DFT-PBEsol predicts that KAuS2O8 (P-1) has a formation energy of -1.3 eV/atom.
rVV10 predicts that VNi7 (P-6m2) (remark: doubtful: it includes the strain energy of another functional's geometry) has a formation energy of -0.1 eV/atom.
PET-MAD-S 1.6 (machine-learned potential) predicts that SrPbIn2Al2Te8 (P422) has a formation energy of -0.8 eV/atom.
optB88-vdW predicts that Mo2As2P (Cm) (remark: doubtful: it includes the strain energy of another functional's geometry) has a formation energy of -0.3 eV/atom.